DFT results

compound, case, method, remark, "TS energy shift, covered minus clean surface, gas-referenced [eV]"
reaction Ru(Me-amd)2(CO)2* → Ru(CH3NC(CH3)NCH2)(Me-amd)(CO)2* + H* on Ru(0001) precovered with 4.4 C2H5 per nm², "1.59 nm² cell, Me-amd: N,N'-dimethylacetamidinate", r2SCAN+rVV10//rev-vdW-DF2, "the same calculation in rev-vdW-DF2 missed its lab check on clean surfaces' barriers; the layer rearranges into a higher form than its reference, and a lower one may exist; the search may have missed a lower arrangement of the layer; it binds differently on the clean surface", 3.06
surface reaction H₂(a) → 2 H(a) on rhodium (111) precovered with 2.5 Me-amd per square nanometre, "1.57 nm² cell, Me-amd: N,N'-dimethylacetamidinate", r2SCAN+rVV10//rev-vdW-DF2, the same calculation in rev-vdW-DF2 missed its lab check on clean surfaces' barriers; the slab's lower magnetic state isn't used; the clean surface's cell may differ in width, 0.12